{"formula": "Rb2SeF6", "sg": "P-3m1", "xc": "r²SCAN", "average Bader volume per Rb atom [Å^3]": 24.3, "average Bader volume per Se atom [Å^3]": 9.5, "average Bader volume per F atom [Å^3]": 15.1}
{"formula": "K3NaPt2O6", "sg": "C2/m", "xc": "r²SCAN", "average Bader volume per K atom [Å^3]": 16.5, "average Bader volume per Na atom [Å^3]": 7.0, "average Bader volume per Pt atom [Å^3]": 13.7, "average Bader volume per O atom [Å^3]": 12.4}
{"formula": "ZrAgGa", "sg": "P6̄2m, hexagonal", "xc": "r²SCAN", "average Bader volume per Zr atom [Å^3]": 15.8, "average Bader volume per Ag atom [Å^3]": 20.1, "average Bader volume per Ga atom [Å^3]": 18.7}
{"formula": "Sc₇Cl₁₂", "sg": "R3, rhombohedral", "xc": "r²SCAN", "average Bader volume per Sc atom [Å^3]": 13.8, "average Bader volume per Cl atom [Å^3]": 28.3}
{"formula": "Rb₃K₂IrO₆", "sg": "C2/m, monoclinic", "xc": "r²SCAN", "average Bader volume per Rb atom [Å^3]": 24.8, "average Bader volume per K atom [Å^3]": 18.7, "average Bader volume per Ir atom [Å^3]": 10.5, "average Bader volume per O atom [Å^3]": 15.2}
{"formula": "Tl2CuPdF6", "sg": "I4/mmm", "xc": "r2SCAN+U", "average Bader volume per Tl atom [Å^3]": 25.3, "average Bader volume per Cu atom [Å^3]": 8.8, "average Bader volume per Pd atom [Å^3]": 13.9, "average Bader volume per F atom [Å^3]": 12.7}
{"formula": "Ba₂IrN", "sg": "I4̄2d, tetragonal", "xc": "r2SCAN+rVV10", "average Bader volume per Ba atom [Å^3]": 37.1, "average Bader volume per Ir atom [Å^3]": 33.3, "average Bader volume per N atom [Å^3]": 12.7}
{"formula": "Na3YbSi2O7", "sg": "P63/m", "xc": "r²SCAN", "average Bader volume per Na atom [Å^3]": 9.2, "average Bader volume per Yb atom [Å^3]": 12.5, "average Bader volume per Si atom [Å^3]": 2.8, "average Bader volume per O atom [Å^3]": 17.8}
{"formula": "Ni3Cu2Si2", "sg": "R-3m", "xc": "r²SCAN", "average Bader volume per Ni atom [Å^3]": 11.1, "average Bader volume per Cu atom [Å^3]": 11.6, "average Bader volume per Si atom [Å^3]": 11.6}
{"formula": "KPbPO₄", "sg": "Pnma, orthorhombic", "xc": "r²SCAN", "average Bader volume per K atom [Å^3]": 18.5, "average Bader volume per Pb atom [Å^3]": 21.4, "average Bader volume per P atom [Å^3]": 2.8, "average Bader volume per O atom [Å^3]": 15.7}
{"formula": "Zr₅Rh₂In₄", "sg": "Pbam, orthorhombic", "xc": "r²SCAN", "average Bader volume per Zr atom [Å^3]": 16.3, "average Bader volume per Rh atom [Å^3]": 22.8, "average Bader volume per In atom [Å^3]": 24.8}
{"formula": "Hf₃Nb₃Sn₂", "sg": "R32, rhombohedral", "xc": "r²SCAN", "average Bader volume per Hf atom [Å^3]": 16.9, "average Bader volume per Nb atom [Å^3]": 19.8, "average Bader volume per Sn atom [Å^3]": 25.4}
{"formula": "Sr₂Ga₅Al₃", "sg": "Ibam, orthorhombic", "xc": "r²SCAN", "average Bader volume per Sr atom [Å^3]": 19.4, "average Bader volume per Ga atom [Å^3]": 26.2, "average Bader volume per Al atom [Å^3]": 14.3}
{"formula": "MgGaRhO₄", "sg": "P4₁22, tetragonal", "xc": "r²SCAN", "average Bader volume per Mg atom [Å^3]": 4.4, "average Bader volume per Ga atom [Å^3]": 9.0, "average Bader volume per Rh atom [Å^3]": 11.5, "average Bader volume per O atom [Å^3]": 12.1}
{"formula": "TbCo₉Si₄", "sg": "I4/mcm, tetragonal", "xc": "r²SCAN", "average Bader volume per Tb atom [Å^3]": 15.7, "average Bader volume per Co atom [Å^3]": 11.6, "average Bader volume per Si atom [Å^3]": 12.1}
{"formula": "CaAcAsH₂", "sg": "Cmcm, orthorhombic", "xc": "r²SCAN", "average Bader volume per Ca atom [Å^3]": 13.6, "average Bader volume per Ac atom [Å^3]": 25.6, "average Bader volume per As atom [Å^3]": 37.5, "average Bader volume per H atom [Å^3]": 10.6}